Simulation summary

compound & space group & case & theory & remark & Zr-91 spin-dipolar hyperfine constant A_dip (A∥ = A_iso + 2A_dip) [MHz] \\
\hline
monoclinic ZrO2 & P21/c & Mn on Zr's site, charge -1, spin 2, about C1 symmetry, nucleus: Zr with 7 O at 2.05 to 2.28 Å, 3.13 Å from the atom with the most spin & r2SCAN on HSE06 geometries & hardly checked against measurements for such a metal; the isotropic part lacks core polarization; in a test radical the isotropic part was over 25% off the all-electron value & -0.43 \\